Calculated properties

intermetallic Ca2PtAu5Al4 (#65)
functional: r²SCAN
volumetric mass density: 9.915 g/cc
average nearest-neighbour interatomic distance: 2.711 Å
lattice constant a: 5.779 Å
cell length b: 9.649 Å
unit-cell parameter c: 8.219 Å
average distance between Pt and its 8 nearest neighbours: 2.683 Å

NiO6SrTe (#149)
functional: r²SCAN
enthalpy of formation: -1.65 eV/atom

MgCdPd3Si (R3m)
functional: HSE06
average DOS within approximately ±0.4 eV of the Fermi level: 0.213 states/eV per atom

ordered BeS0.5Se0.5 (#115), 4 GPa
functional: PBEsol+D3(BJ)
calculated band gap: 3.37 eV

intermetallic Mg2Pd3Zn (#123)
functional: HSE06
mean atomic volume: 15.2 Å³ per atom

intermetallic HfV5 (#65)
functional: PET-OMat-S (machine-learned potential)
remark: without LO-TO splitting
top zone-centre optical mode: 262 cm^-1

intermetallic PdPtAgGa (#139), (001)-plane biaxial strain: -2%
functional: PBEsol
average DOS within approximately ±0.2 eV of the Fermi level: 0.238 states/eV per atom
ΔE vs. the undeformed cell: 6.315 meV atom⁻¹
⟨σ_∥⟩ (tension positive): -3.393 GPa

ilmenite-type O3SnZn, +3.6% uniaxial strain parallel to [0001]
functional: WC
lowest ω_opt(Γ) (< 0 if imaginary): 107.1 cm^-1

AgGeInS3Te (#1)
functional: HSE06
calculated band gap: 2.26 eV

ScTa2 (Fd-3m)
functional: PBEsol
mean atomic volume: 20.0 Å³ per atom

intermetallic PdAl2 (#139)
functional: PET-OMAD-S (machine-learned potential)
mean atomic volume: 14.9 Å³ per atom

nickel aluminum arsenide NiAlAs (#216)
functional: LDA
bulk modulus B: 138 GPa